Calculations on 119Sn Mössbauer spectroscopy of Au$_{3}$In$_{2}$Sn$_{2}$ [C2/m] with r2SCAN meta-GGA yield a chemical isomer shift of tin relative to SnO$_{2}$ or CaSnO$_{3}$ of 2.40 mm/s, a quadrupole splitting (QS) at the Sn site of -0.92 mm/s, a V$_{zz}$(Sn) of 11.1 ×10²¹ V/m² and a Sn quadrupolar asymmetry parameter η$_{Q}$ of 0.09. Calculations on 119Sn Mössbauer spectroscopy of Zr$_{2}$Cu$_{2}$Sn [Cmmm] with r2SCAN meta-GGA yield a chemical isomer shift of tin relative to SnO$_{2}$ or CaSnO$_{3}$ of 1.64 mm/s, a quadrupole splitting (QS) at the Sn site of -1.34 mm/s, a V$_{zz}$(Sn) of 16.1 ×10²¹ V/m² and a Sn quadrupolar asymmetry parameter η$_{Q}$ of 0.02. Calculations on 119Sn Mössbauer spectroscopy of CaPdSn [P-62m] with r2SCAN meta-GGA yield a chemical isomer shift of tin relative to SnO$_{2}$ or CaSnO$_{3}$ of 1.87 mm/s, a quadrupole splitting (QS) at the Sn site of -0.74 mm/s, a V$_{zz}$(Sn) of 8.89 ×10²¹ V/m² and a Sn quadrupolar asymmetry parameter η$_{Q}$ of 0.23. Calculations on 119Sn Mössbauer spectroscopy of ordered Sn$_{0.25}$Ge$_{0.25}$Si$_{0.5}$ [I-42d] with r2SCAN meta-GGA yield a chemical isomer shift of tin relative to SnO$_{2}$ or CaSnO$_{3}$ of 1.73 mm/s, a quadrupole splitting (QS) at the Sn site of -0.08 mm/s, a V$_{zz}$(Sn) of 1.01 ×10²¹ V/m² and a Sn quadrupolar asymmetry parameter η$_{Q}$ of 0.00. Calculations on 119Sn Mössbauer spectroscopy of AuSnIrSe$_{3}$ [Cmcm] with r2SCAN meta-GGA yield a chemical isomer shift of tin relative to SnO$_{2}$ or CaSnO$_{3}$ of 2.27 mm/s, a quadrupole splitting (QS) at the Sn site of 1.16 mm/s, a V$_{zz}$(Sn) of -13.4 ×10²¹ V/m² and a Sn quadrupolar asymmetry parameter η$_{Q}$ of 0.50. With r2SCAN meta-GGA, we obtain for the 119Sn Mössbauer spectrum of Ag2Au3Sn2 [P-1] a chemical isomer shift of tin relative to SnO$_{2}$ or CaSnO$_{3}$ of 2.22 mm/s, a quadrupole splitting (QS) at the Sn site of -1.33 mm/s, a V$_{zz}$(Sn) of 15.9 ×10²¹ V/m² and a Sn quadrupolar asymmetry parameter η$_{Q}$ of 0.22. With r2SCAN meta-GGA, we obtain for the 119Sn Mössbauer spectrum of Mg5Ga5Sn [P-6m2] a chemical isomer shift of tin relative to SnO$_{2}$ or CaSnO$_{3}$ of 2.28 mm/s, a quadrupole splitting (QS) at the Sn site of -0.16 mm/s, a V$_{zz}$(Sn) of 1.95 ×10²¹ V/m² and a Sn quadrupolar asymmetry parameter η$_{Q}$ of 0.00. Calculations on 119Sn Mössbauer spectroscopy of Rb$_{2}$SnTe$_{2}$Se [P-1] with r2SCAN+rVV10 yield a chemical isomer shift of tin relative to SnO$_{2}$ or CaSnO$_{3}$ of 1.65 mm/s, a quadrupole splitting (QS) at the Sn site of 1.04 mm/s, a V$_{zz}$(Sn) of -11.2 ×10²¹ V/m² and a Sn quadrupolar asymmetry parameter η$_{Q}$ of 0.90. Calculations on 119Sn Mössbauer spectroscopy of InSnCl$_{3}$ [R-3] with r2SCAN+rVV10 yield a chemical isomer shift of tin relative to SnO$_{2}$ or CaSnO$_{3}$ of 3.73 mm/s, a quadrupole splitting (QS) at the Sn site of 1.21 mm/s, a V$_{zz}$(Sn) of -14.6 ×10²¹ V/m² and a Sn quadrupolar asymmetry parameter η$_{Q}$ of 0.00. With r2SCAN meta-GGA, we obtain for 119Sn Mössbauer spectroscopy of SnRuSbO$_{6}$ [P4$_{2}$nm] a chemical isomer shift of tin relative to SnO$_{2}$ or CaSnO$_{3}$ of 0.20 mm/s, a quadrupole splitting (QS) at the Sn site of -0.51 mm/s, a V$_{zz}$(Sn) of 5.89 ×10²¹ V/m² and a Sn quadrupolar asymmetry parameter η$_{Q}$ of 0.45. With r2SCAN meta-GGA, we obtain for 119Sn Mössbauer spectroscopy of Mg$_{4}$NiSn [Immm] a chemical isomer shift of tin relative to SnO$_{2}$ or CaSnO$_{3}$ of 2.02 mm/s, a quadrupole splitting (QS) at the Sn site of 0.51 mm/s, a V$_{zz}$(Sn) of -5.35 ×10²¹ V/m² and a Sn quadrupolar asymmetry parameter η$_{Q}$ of 0.96. Calculations on 119Sn Mössbauer spectroscopy of LiRhZnSn [F-43m] with r2SCAN meta-GGA yield a chemical isomer shift of tin relative to SnO$_{2}$ or CaSnO$_{3}$ of 1.56 mm/s and a quadrupole splitting (QS) at the Sn site of 0.00 mm/s.